a-InZnO (In:Zn = 5:1), O atom (of those within 4 Å) whose 1s level changes most at an O vacancy holding two H (charge 0); HSE06 ΔSCF on r2SCAN geometries (remark: not checked against measurements; a learned potential made the glass; some sites aren't minima in HSE06; some sites include a lasting rearrangement of the glass); core-level O 1s binding-energy shift (relative to its element's mean in the defect-free film, mean over 8 sites) -0.13 eV; core-level O 1s binding-energy shift (relative to its element's mean in the defect-free film, lowest of 8 sites) -0.86 eV; core-level O 1s binding-energy shift (relative to its element's mean in the defect-free film, highest of 8 sites) 0.28 eV; scatter (1σ) of the core-level O 1s binding-energy shift (over 8 sites) 0.36 eV; core-level O 1s binding-energy shift (relative to its element's mean in the defect-free film, mean over the 3 sites where it's bonded to 3 In and 1 Zn) -0.20 eV; core-level O 1s binding-energy shift (relative to its element's mean in the defect-free film, mean over the 4 sites where it's bonded to 4 In) 0.11 eV
α-cristobalite SiO₂(101) surface with 4.9 single silanol groups per nm², O atom (in a molecule with no bond to the surface; bonded to S; accepting 2 H bonds from O) of intact adsorbed MeSO3H, at a coverage of 0.61/nm²; PBEsol ΔSCF on r2SCAN+rVV10 geometries (remark: not checked against measurements); core-level O 1s binding-energy shift (relative to O bonded to S in gaseous MeSO3H, 1.43 Å from its heavy neighbour) -0.54 eV
amorphous Al2O3 between TiN(001) electrodes with 5.2 more O per nm², O atom (bonded to 1 Si at 1.71 Å and 2 Al at 2.00 Å; bonded to the added Si; 3.8 Å into the amorphous Al2O3 from the electrode's outer plane) at Si on Al's site (2.2 Å into the amorphous Al2O3 from the electrode's outer plane) in a stack; LAK ΔSCF on r2SCAN geometries (remark: atoms' shifts narrowly missed their lab check; one small model of the interface; the stack has a lower, rebuilt form); core-level O 1s binding-energy shift (relative to the same atom without the defect) 0.68 eV
reduced-density amorphous InGaZnO₄ (ρ = 5.53 g cm⁻³), O atom (neighbours Ga at 1.86 Å (which has 5 O), Zn at 2.08 Å (5 O), In at 2.25 Å (5 O); 3.36 Å from the defect) at an O vacancy with one H 3.2 Å away (charge -1; as H on metal; the missing O was bonded to 3 In and 1 Ga; the metals nearest to the vacant site are Zn at 1.4 Å, In at 1.8 Å, In at 2.3 Å, Ga at 3.0 Å and Ga at 3.5 Å); LAK ΔSCF on r2SCAN geometries (remark: not checked against measurements; a learned potential made the glass; metals trap two of the electrons, and in HSE06 such forms are almost never as stable as charge +1; includes a lasting rearrangement of the glass; without the cell's charged background, about 0.2 eV higher per unit of positive charge); core-level O 1s binding-energy shift (relative to its element's mean in the defect-free film) -1.28 eV
monoclinic HfO₂, lutetium-copper pair (Lu_{Hf}–Cuᵢ), charge +2, atom: O with 1 Cu at 1.82 Å, 2 Hf at 2.18 Å and 1 Lu at 2.30 Å, 1.8 Å from the defect; HSE06 ΔSCF on r2SCAN geometries (remark: such values missed their lab check); core-level O 1s binding-energy shift (relative to the same site in the perfect crystal) 1.30 eV; core-level O 1s binding-energy shift (relative to the mean over O's sites in the perfect crystal) 1.04 eV
(0001) face of alpha-phase Al₂O₃, hydroxylated to 5.1 terminally bound and 5.1 bridge-bonded OH per nm², O atom (bonded to C, and to Al of the surface) of intact adsorbed acetic acid, at a coverage of 0.73/nm²; PBEsol ΔSCF on r2SCAN+rVV10 geometries (remark: not checked against measurements; a bond of the surface opens); core-level O 1s binding-energy shift (relative to O bonded to C in gaseous AcOH) 0.99 eV
a-GaZnO (Ga:Zn = 5:1), O atom (neighbours Ga at 1.86 Å (which has 4 O), Ga at 1.89 Å (4 O), Ga at 1.93 Å (5 O); 2.45 Å from the defect) at interstitial H (charge -1; as H on metal; nearest metals Ga at 1.7 Å, Ga at 1.8 Å, Ga at 2.8 Å, Ga at 3.0 Å and Ga at 3.6 Å); LAK ΔSCF on r2SCAN geometries (remark: not checked against measurements; a learned potential made the glass; usually not the lowest form at this charge; includes a lasting rearrangement of the glass; without the cell's charged background, about 0.2 eV higher per unit of positive charge); core-level O 1s binding-energy shift (relative to its element's mean in the defect-free film) -0.38 eV
HfO2/SiO2 on Si0.5Ge0.5(001) strained to Si, O atom (bonded to 1 Si at 1.56 Å and 1 Hf at 2.01 Å with an angle of 126°; 0.1 Å into the amorphous HfO2 from the SiO2/HfO2 interface nearest the channel's upper face) in a stack; HSE06 ΔSCF (remark: atoms' shifts narrowly missed their lab check; one small model of the interface; the alloy is an ordered stand-in; includes this model's interface dipole); core-level O 1s binding-energy shift (relative to the mean line inside the amorphous SiO2 on the channel's upper face) -1.62 eV
model 2 of the SiO₂/Si(001) interface, O atom (bonded to 2 Si at 1.64 to 1.65 Å with an angle of 163°; 3.8 Å from the defect's centre; 2.4 Å into the amorphous SiO2 from the other interface) at interstitial H (charge +1; 5.4 Å into the amorphous SiO2 from the interface) in a stack; r2SCAN ΔSCF on HSE06 geometries (remark: atoms' shifts narrowly missed their lab check; one small model of the interface); core-level O 1s binding-energy shift (relative to the same atom without the defect) 0.63 eV
a-Al₂O₃/ML-MoS₂, O atom (bonded to 2 Al at 1.70 to 1.71 Å with an angle of 111°; 0.0 Å from the defect's centre; 1.6 Å into the amorphous Al2O3 from the interface) at an O dangling bond (backed by two Al) (charge -1; 1.6 Å into the amorphous Al2O3 from the interface) in a stack; PBEsol ΔSCF on HSE06+D3(BJ) geometries (remark: atoms' shifts narrowly missed their lab check; one small model of the interface); core-level O 1s binding-energy shift (relative to the mean line inside the amorphous Al2O3 without the defect) -2.30 eV; initial-state part of the O 1s shift (relative to the mean line inside the amorphous Al2O3 without the defect) -2.08 eV; final-state (screening) part of the O 1s shift (relative to the mean line inside the amorphous Al2O3 without the defect) -0.22 eV
monoclinic ZrO₂, carbon-calcium pair (CO–CaZr), charge -2, on the O site with 3 Zr at 2.05 to 2.16 Å, atom: O with 2 Zr at 1.98 to 2.11 Å and 1 Ca at 2.22 Å, 2.2 Å from the defect; r2SCAN ΔSCF (remark: such values missed their lab check); core-level O 1s binding-energy shift (relative to the same site in the perfect crystal) -0.79 eV; core-level O 1s binding-energy shift (relative to the mean over O's sites in the perfect crystal) -1.02 eV; initial-state part of the O 1s shift (relative to the same site in the perfect crystal) -0.79 eV; final-state (screening) part of the O 1s shift (relative to the same site in the perfect crystal) 0.00 eV
a-InGaO (In:Ga = 1:5), O atom (neighbours Ga at 1.81 Å (which has 4 O), Ga at 1.85 Å (4 O), In at 2.18 Å (5 O); 3.27 Å from the defect) at an O vacancy holding one H (charge +1; as H on metal; the missing O was bonded to 1 In and 2 Ga; nearest metals Ga at 1.6 Å, In at 2.3 Å, Ga at 2.7 Å, Ga at 2.9 Å and Ga at 3.2 Å); r2SCAN ΔSCF (remark: not checked against measurements; a learned potential made the glass; includes a lasting rearrangement of the glass; without the cell's charged background, about 0.2 eV higher per unit of positive charge); core-level O 1s binding-energy shift (relative to its element's mean in the defect-free film) -0.28 eV